According to r2SCAN, C<sub>3</sub>GeSi<sub>4</sub> (space group #215) has a ΔH<sub>mix</sub> relative to SiC (F-43m) and SiGe (F-43m) of 426.1 meV atom⁻¹.